Computed values

* Fe2Pd3Ni [#12]: r2SCAN longitudinal speed of sound in a polycrystal 5.205 km/s, transverse speed of sound in a polycrystal 2.600 km/s, elastic Debye temperature 364.7 K
* TaRhCu4 [#216], Pd-on-Cu substitution (PdCu), doped with 25% palladium: LDA density of states within about 0.4 eV of the Fermi level 0.561 states/eV per atom
* Hf2CrMn3 [#166], neutral Mn vacancy defect (VMn), supercell of 24 atoms: MS-PBEl (remark: doubtful) density of states within about 0.4 eV of the Fermi level 0.855 states/eV per atom, spin polarisation near the Fermi level -7.09 %, net spin moment of the cell 9.412 μB, largest spin moment on one atom 1.933 μB
* Ti2Fe [#139]: EAM (force field) (remark: doubtful: it relaxed to a cell whose proportions differ from the given one's by over 8%) shear modulus (Hill average) 40.42 GPa, Young's modulus (Hill average) 109.8 GPa, elastic constant C11 140.3 GPa, elastic constant C12 122.5 GPa, elastic constant C13 119.3 GPa, elastic constant C33 154.0 GPa
* InAl5N3As3 [Cm], P substituting for As (site 2 of 3), 1 in 9: PET-OMat-S (machine-learned potential) substitution energy -0.50 eV
* Hg5ZnTe6 [#156], neutral Hg vacancy defect (VHg) (site 5 of 5), supercell of 48 atoms: r²SCAN+D4 (remark: doubtful: the moment doesn't fit the electron count, so bands are partly filled on this k-mesh) net spin moment of the cell 1.269 μB, largest spin moment on one atom 0.089 μB
* InGa3AsSb3 [#6], Te-on-Sb substitution (TeSb) (site 2 of 3), 1-in-12 replacement: r2SCAN substitution energy 0.01 eV
* KMnF3, (100)-cut slab, ~9 Å thick, outermost F replaced by H: r2SCAN ionization energy 4.28 eV